At the r2SCAN ΔSCF level, an In atom (with a share of the trapped electrons; neighbours O at 2.14, 2.16, 2.28 and 2.60 Å; nearest metal In at 2.84 Å; 4.36 Å from the defect) at interstitial H (charge -1; as a hydroxyl; nearest metals Ga at 2.4 Å, In at 2.5 Å, In at 2.6 Å, Zn at 2.7 Å and In at 3.0 Å) in amorphous multicomponent oxide with In, Ga and Zn cations in a mole ratio of 2:1:1 (remark: not checked against measurements; a learned potential made the glass; it may ionize in a larger cell; metals trap two of the electrons, and in HSE06 such forms are almost never as stable as charge +1; without the cell's charged background, about 0.2 eV higher per unit of positive charge) shows an In 3d chemical shift in binding energy, referenced to the average of all In sites in the defect-free film of -0.24 eV. At the r2SCAN ΔSCF level, an In atom (with a share of the trapped electrons; neighbours O at 2.12, 2.15, 2.18 and 2.32 Å; nearest metal Ga at 2.81 Å; 1.89 Å from the defect) at an O vacancy (charge 0; the missing O was bonded to 1 In and 2 Ga; nearest metals Ga at 1.5 Å, In at 1.9 Å, Ga at 2.7 Å, Zn at 3.2 Å and Zn at 3.3 Å) in low-density a-InGaZnO4 (ρ = 4.75 g/cm³) (remark: not checked against measurements; a learned potential made the glass) shows an In 3d chemical shift in binding energy, referenced to the average of all In sites in the defect-free film of -0.25 eV.